BaSnS2 (P21/c)
functional: r2SCAN
electronic permittivity: 6.48

GeSO<sub>4</sub> (No. 62)
functional: HSE06
electronic permittivity: 2.63
lowest optical vibration at Γ: -55 cm⁻¹
highest vibration at Γ, with the longitudinal shift: 1311 cm⁻¹

NiGa<sub>2</sub>Se<sub>4</sub> (No. 87)
functional: r2SCAN
electronic permittivity: 9.13

delafossite YCuO2 (R-3m)
functional: r2SCAN
electronic permittivity: 4.63
lowest optical vibration at Γ: 127 cm⁻¹
highest vibration at Γ, with the longitudinal shift: 725 cm⁻¹

LiLuO<sub>2</sub> (No. 141)
functional: r2SCAN
electronic permittivity: 3.65
lowest optical vibration: 119 cm⁻¹
highest vibration at Γ, with the longitudinal shift: 681 cm⁻¹
frequency of Li in step with its own copies: 285 cm⁻¹

PbP2O7 (P212121)
functional: r2SCAN
electronic permittivity: 3.26
lowest optical vibration at Γ: -56 cm⁻¹
highest vibration at Γ, with the longitudinal shift: 1237 cm⁻¹

FeP<sub>4</sub> (iron tetraphosphide) (No. 15)
functional: r2SCAN
electronic permittivity: 16.07
lowest optical vibration: 169 cm⁻¹
highest vibration at Γ, with the longitudinal shift: 573 cm⁻¹
largest principal refractive index: 4.23
mean Born charge of Fe: -4.61 e

SbSCl (antimony sulfochloride) (No. 62)
functional: r2SCAN
electronic permittivity: 6.62

K<sub>2</sub>TeSe<sub>2</sub> (No. 36)
functional: r2SCAN
electronic permittivity: 6.98
lowest optical vibration at Γ: 54 cm⁻¹
highest vibration at Γ, with the longitudinal shift: 218 cm⁻¹

Li<sub>2</sub>NbSbO<sub>6</sub> (No. 2)
functional: r2SCAN
electronic permittivity: 3.64
lowest optical vibration at Γ: 38 cm⁻¹
highest vibration at Γ, with the longitudinal shift: 808 cm⁻¹
lowest polar vibration: 233 cm⁻¹
static birefringence: 1.82

RbHgF<sub>3</sub> (No. 11)
functional: r2SCAN
electronic permittivity: 2.08
lowest optical vibration at Γ: -12 cm⁻¹
highest vibration at Γ, with the longitudinal shift: 559 cm⁻¹

LiSrP (P63/mmc)
functional: r2SCAN
electronic permittivity: 6.97